First-principles data

Calculations on Hf4Nb4ZnIn in Cmmm with DFT-HSE06 yield an atomic volume of 20 Å^3/atom.

Calculations on V₄Au in I4/m with DFT-PBEsol yield an atomic volume of 14 Å^3/atom.

With PET-OMat-S (machine-learned potential), we obtain for In2PAs in R3m (+1% biaxial strain in the (0001) plane) an atomic volume of 28 Å^3/atom.

Calculations on CdCoS₂ in P-4m2 with r²SCAN+rVV10 (remark: not the ground state) yield an atomic volume of 20 Å^3/atom.